Computed values

| formula | space group | method | Fermi-level DOS including spin-orbit effects [per eV per atom] |
|---|---|---|---|
| Y3Ir2Ga2 | Pbcm, No. 57 | r2SCAN meta-GGA | 0.54 |
| Ca2PaPuN4 | P2/m, No. 10 | r2SCAN meta-GGA | 0.15 |
| Sr2AuZn3 | Fmmm, No. 69 | r2SCAN meta-GGA | 0.59 |
| K2Au | I4/mcm, No. 140 | r2SCAN meta-GGA | 0.43 |